| crystal | symmetry | functional | result |
|---|---|---|---|
| Li2PSe3 | P-31m, No. 162 | GGA-PBE | formation enthalpy -0.73 eV atom⁻¹ |
| ZnSO4 | I-4, No. 82 | DD-r2SCANH with spin-orbit coupling | calculated VBM–CBM gap 9.61 eV |
| Ca4CoO5 | R-3m | r²SCAN | formation enthalpy -2.75 eV atom⁻¹ |
| Ti6SiSb | Pm-3, No. 200 | r²SCAN | average volume per atom 16.9 Å³ per atom |